Computed values

α-cristobalite SiO2(101) with 4.9 single silanols per nm², C atom (in C9H22N3, which has no bond to the surface; bonded to 3 H and N; one of 2 alike) of reacted N,N'-diisopropyl-N'',N''-dimethylguanidine (turned into C9H22N3 (with H from the slab, with no bond to the surface)), coverage 0.61 per nm²
functional: PBEsol ΔSCF on r2SCAN+rVV10 geometries
remark: its lab check passed, but had no case like this; other products may be lower
core-level C 1s binding energy (from the vacuum level of the adsorbate-free surface, calibrated to one measured line): 291.62 eV

clean Mo(110), C atom (bonded to H and 2 O, and to Mo of the surface) of intact adsorbed HCOOH, coverage 0.89 per nm²
functional: RPBE ΔSCF on r2SCAN+rVV10 geometries
core-level C 1s binding energy (from the Fermi level, calibrated to one measured line): 286.15 eV

clean Ru(0001), C atom (in C12H10Mo; bonded to H, 2 C and Mo; one of 7 alike) of reacted Mo(C6H6)2 (split into C12H10Mo (on Ru) and 2 × H (on Ru)), coverage 0.99 per nm²
functional: r2SCAN ΔSCF on r2SCAN+rVV10 geometries
remark: its lab check passed, but had no case like this; other products may be lower
core-level C 1s binding energy (from the Fermi level, calibrated to one measured line): 284.68 eV